Formula  Space group  System  Theory  Result  experimental value
Y$_4$Cu$_7$Be$_2$Si$_7$  P1  -  DFT (PBE)  heat of formation -0.55 eV/atom  -
Pb$_2$ZrO$_4$  I4/mmm  -  r2SCAN+rVV10  theoretical energy gap 2.25 eV  -
LaThO$_2$N  P3m1  -  DD-r2SCANH with spin-orbit coupling  theoretical energy gap 3.80 eV  -
FeMoI$_5$  Cmme  double counting: following, kelvin: 600  PBEsol+DMFT at 600 K  magnetic-ion contribution to the states at the poorer edge of the DMFT gap (0 if there is no gap or a wide band sets it) 0.0 %  -
TlIrF8  P-1  -  r2SCAN meta-GGA  magnetic moment per atom 0.00 Bohr magnetons per atom  -
Cu4VPCl6  F-43m, cubic  -  r2SCAN+U  mean atomic volume 23.3 Å³/atom  -
Rb2AgFeCl6  R-3m  -  r2SCAN+rVV10  mean atomic volume 26.1 Å³/atom  -
LiCaF$_3$  R$\bar{3}$c  -  DFT (PBE)  mean atomic volume 14.1 Å³/atom  -
Cs4Ni3RhO8  Amm2  -  r2SCAN meta-GGA  mean atomic volume 22.3 Å³/atom  -
Y3MnNi8  R-3m  -  r2SCAN meta-GGA  mean atomic volume 14.6 Å³/atom  -
rutile-type vanadium(II) fluoride  -  -  r2SCAN+U  ρ$_{calc}$ 3.94 g/cc; energy relative to competing phases -142 meV atom⁻¹  density 3960 kg/m³, or 3.96 g/cm³ (tetragonal)
FeVO4  C2  -  r2SCAN+U  heat of formation -2.03 eV/atom  FeVO4 (P-1): formation enthalpy -277.72 kcal/mol, or -2.0072 eV/atom (298 K)
Ca$_5$GaSn$_3$  P6$_3$/mcm  -  r2SCAN meta-GGA  ρ$_{calc}$ 4.01 g/cc; energy relative to competing phases 86 meV atom⁻¹; cohesive energy 3.21 eV/atom; total density of states (TDOS) at E$_F$ 0.62 per eV per atom  -
Na3YBr6  R3  -  DFT (PBE)  heat of formation -1.72 eV/atom  -
Li$_2$CuTaSe$_4$  P$\bar{4}$2m  -  HSE06 hybrid DFT  heat of formation -1.00 eV/atom  -
K$_2$NaCuH$_6$  I4/mmm  -  HSE06 hybrid DFT  theoretical energy gap 2.43 eV  -